Computed values

r2SCAN meta-GGA gives the (0001) surface of Ni6Zn8Ga (R-3) (9.7 Å film) a mean distance to the nearest neighbour of 2.386 Å, a distance between the film's outermost nuclei of 8.267 Å and a shortest distance between two atoms of 2.362 Å.

r2SCAN meta-GGA gives the neutral nitrogen vacancy (site 1 of 2) in Zr4AlN3 (#194) (48-atom cell) a density of states within about 0.4 eV of the Fermi level of 0.294 states/eV per atom.

DFT (PBEsol) predicts that the neutral indium vacancy in Cu7In (#225) (32-atom cell, In-rich) (remark: doubtful) has a formation energy of 1.1 eV.

HSE06 hybrid DFT gives Ni2Sn3 (#194) (remark: doubtful: it includes the strain energy of another functional's geometry) a formation energy of -0.2 eV/atom.

DFT (PBEsol) predicts that the (001) face of TmAgSe2 (#19) (6.8 Å film) has a density of states within about 0.2 eV of the Fermi level of 1.984 states/eV per atom, a spin polarisation near the Fermi level of -79.75 % and a largest spin moment on one atom of 1.555 μB.

r2SCAN meta-GGA predicts that the (0001) face of In2Te (#164) (5.5 Å film) has an electron affinity of 3.4 eV.

HSE06+D3 gives a nanosheet of NbS2F2 (#2) (2 layers) a cleavage energy of 0.2 J/m2.

HSE06 hybrid DFT gives Sb substituting for Ta in Ba3LaTa2O9 (P-3m1) (1 in 6) (remark: doubtful: the average over energy may be far from the value at the Fermi level itself, and can even change the other way) a density of states within about 0.4 eV of the Fermi level of 0.138 states/eV per atom.

DFT (PBEsol) predicts that a neutral lanthanum antisite on the aluminum site in La6Al2O (#225) (36-atom cell, from the pure elements) has a formation energy of 1.5 eV.

r2SCAN meta-GGA predicts that Ti2Ir2SiGe (#187) has an elastic constant C33 of 349.7 GPa, an elastic constant C44 of 69.43 GPa, a Poisson's ratio (Hill average) of 0.324, a longitudinal speed of sound in a polycrystal of 5.489 km/s, a transverse speed of sound in a polycrystal of 2.803 km/s and an elastic Debye temperature of 382.2 K.

DFT (PBEsol) predicts that Tl substituting for Al (site 2 of 4) in Sr3MgAl8 (R3m) (1 in 32) has a density of states within about 0.4 eV of the Fermi level of 0.550 states/eV per atom.

HSE06 hybrid DFT gives the neutral nitrogen vacancy (site 1 of 8) in InGaAl2N4 (#6) (32-atom cell, from the pure elements) (remark: doubtful: it includes the strain energy of another functional's geometry) a formation energy of 4.8 eV.

r2SCAN+SOC gives Nb3AuN (R-3m) a density of states within about 0.4 eV of the Fermi level of 0.709 states/eV per atom.

HSEsol predicts that a (10-10) film of Zr6CO2 (about 15 Å thick (on the ordered crystal's own axes)) has a work function of 3.1 eV.

r2SCAN meta-GGA predicts that the neutral copper vacancy in AgCu4Sn (#216) (24-atom cell) has a mean outward shift of the defect site's first shell of neighbours of -0.064 Å and a largest shift of a host atom of 0.092 Å.

r2SCAN meta-GGA gives Zr6AgGa (#200) a computed band gap of 0.0 eV.